First-principles data

Q: What does DFT-r2SCAN give for Hf₂GaC [R3m]?
A: The Hf 5d PDOS at E_F (states/eV/Hf atom) is 0.32, the Ga 4s PDOS at E_F (states/eV/Ga atom) is 0.026, the Ga 4p PDOS at E_F (states/eV/Ga atom) is 0.14 and the C 2p PDOS at E_F (states/eV/C atom) is 0.033.

Task: estimate the DFT-r2SCAN result for MnIrP [Pnma].
Answer: Mn 3d PDOS at E_F (states/eV/Mn atom) 0.44, Ir 5d PDOS at E_F (states/eV/Ir atom) 0.41 and P 3p PDOS at E_F (states/eV/P atom) 0.20